First-principles data

We ran rev-vdW-DF2 on SiH₃CH₃ on Si-terminated tetragonal WSi₂(112) with 6.4 preadsorbed Br atoms per nm² (1.24 nm² cell) (remark: the surface itself rearranges; the layer has a lower arrangement that the search missed) and found that its carbon–hydrogen bond length in the adsorbate is 1.10 angstrom, its carbon–silicon bond length in the adsorbate is 1.88 angstrom and its maximum Si-H bond length within the adsorbate is 1.50 angstrom.